Simulation summary

| crystal | symmetry | case | method | remark | principal ¹⁴N hyperfine value (smallest in size) [MHz] | principal ¹⁴N hyperfine value (middle in size) [MHz] | principal ¹⁴N hyperfine value (largest in size) [MHz] | core-polarization part of the isotropic ¹⁴N hyperfine coupling [MHz] |
|---|---|---|---|---|---|---|---|---|
| wurtzite aluminum nitride | P6_3mc | defect pair of B replacing Al and a N self-interstitial (B_Al–N_i), charge +1, spin 1, about Cs symmetry, nucleus: N with 1 N at 1.27 Å and 2 Al at 1.89 Å, part of the defect, 1.27 Å from the atom with the most spin | HSE06 | the ground state is unsure | 6.88 | -11.9 | 32.8 | -20.4 |